At the r²SCAN+rVV10 level, antipolar orthorhombic (Pbca) ZrO2 with Al on 12.5% of the cation sites and compensating vacancies on 3.12% of the O sites, with the dopants filling adjacent cation planes in turn, normal to the polar phase's a axis (Zr28Al4O62 supercell, zero stress) (remark: not checked against measurements) shows a shortest edge of the pseudocubic cell of 5.020 Å, a middle edge of the pseudocubic cell of 5.064 Å and a longest edge of the pseudocubic cell of 5.184 Å.

According to LDA, antipolar orthorhombic (Pbca) Hf0.5Zr0.5O2 with Ba on 6.25% of the cation sites and Nb on 12.5% of the cation sites (stress-free, one quasi-random Hf13Zr13Nb4Ba2O64 cell) (remark: not checked against measurements) has a shortest edge of the pseudocubic cell of 4.999 Å, a middle edge of the pseudocubic cell of 5.045 Å and a longest edge of the pseudocubic cell of 5.224 Å.

According to PBEsol, monoclinic (P21/c) Hf0.25Zr0.75O2 with Ga on 6.25% of the cation sites and compensating vacancies on 1.56% of the O sites (stress-free, one quasi-random Zr23Hf7Ga2O63 cell) (remark: not checked against measurements) has a shortest edge of the pseudocubic cell of 5.122 Å, a middle edge of the pseudocubic cell of 5.169 Å and a longest edge of the pseudocubic cell of 5.300 Å.

According to r²SCAN, polar Pca2₁ ZrO2 with anion-site N at 3.12% and charge-compensating O vacancies at 1.56% of the O sites (in-plane lattice fixed to that of the (001)-oriented polar phase under 0% biaxial strain, own lowest-energy orientation, Zr32O61N2 supercell) (remark: not checked against measurements) has a shortest edge of the pseudocubic cell of 5.075 Å, a middle edge of the pseudocubic cell of 5.115 Å and a longest edge of the pseudocubic cell of 5.281 Å.